First-principles data

crystal & space group & case & method & remark & result \\
\hline
NbSbI & #187 & Te_I, Te doping level: 12.5% & rev-vdW-DF2 & - & electronic DOS in a window of about ±0.4 eV centered on the Fermi energy 0.603 states/eV per atom \\
1T-titanium diselenide & - & As_Se, As doping level: 5.56% & r²SCAN+D3(BJ) & - & electronic DOS in a window of about ±0.4 eV centered on the Fermi energy 0.234 states/eV per atom \\
Td-tungsten ditelluride & - & I_Te (site 3 of 4), sublattice concentration 1/16 & optB86b-vdW & - & electronic DOS in a window of about ±0.4 eV centered on the Fermi energy 0.316 states/eV per atom \\
CoNi2S4 & I41/amd & Bi substituting for Co, 1 in 4 & LAK & doubtful & electronic DOS in a window of about ±0.4 eV centered on the Fermi energy 0.461 states/eV per atom; degree of spin polarisation around E_F 2.87 %; total spin magnetic moment of the cell 2.887 μB; maximum local spin moment 2.160 μB \\
Ru₂NbTi & #225 & V_Nb⁰, 32-atom simulation cell & PBE & - & electronic DOS in a window of about ±0.4 eV centered on the Fermi energy 0.550 states/eV per atom \\
rock-salt indium nitride & - & - & PBE+D3 & doubtful & electronic DOS in a window of about ±0.4 eV centered on the Fermi energy 0.042 states/eV per atom \\
Ni4GeSi3 & Pmm2 & As substituting for Si (next to 6 Ni and 4 Si), 8.33% As & r2SCAN & - & electronic DOS in a window of about ±0.4 eV centered on the Fermi energy 0.332 states/eV per atom \\
Ti₄C₃N & #221 & V_N⁰, 32-atom simulation cell & PBE & - & electronic DOS in a window of about ±0.4 eV centered on the Fermi energy 0.262 states/eV per atom \\
W₃MoNb₂ & #156 & - & SCAN & - & electronic DOS in a window of about ±0.4 eV centered on the Fermi energy 0.482 states/eV per atom \\
Ti₆SeS₅ & #187 & Nᵢ⁰, 36-atom simulation cell & GFN1-xTB (tight binding) & - & electronic DOS in a window of about ±0.4 eV centered on the Fermi energy 2.772 states/eV per atom \\
Mo₂W₃C₂P₃ & #156 & - & PBEsol+SOC & - & electronic DOS in a window of about ±0.4 eV centered on the Fermi energy 0.384 states/eV per atom \\
RhPtO4 & Cmmm & - & PBE & - & electronic DOS in a window of about ±0.4 eV centered on the Fermi energy 0.550 states/eV per atom \\
YIn3N4 & Pm-3m & - & WC & - & electronic DOS in a window of about ±0.4 eV centered on the Fermi energy 0.235 states/eV per atom \\
IrLaSi₃ & #107 & Al_Si (5-fold site), Al doping level: 6.67% & vdW-DF-cx & - & electronic DOS in a window of about ±0.4 eV centered on the Fermi energy 0.315 states/eV per atom \\
HfCoNiSi2 & I-4m2 & - & r²SCAN+rVV10 & - & electronic DOS in a window of about ±0.4 eV centered on the Fermi energy 0.409 states/eV per atom; degree of spin polarisation around E_F 4.35 %; maximum local spin moment 0.845 μB \\
SnGeCSi₉ & #8 & Co_Si (site 6 of 9), Co doping level: 5.56% & PBEsol & - & electronic DOS in a window of about ±0.4 eV centered on the Fermi energy 0.231 states/eV per atom \\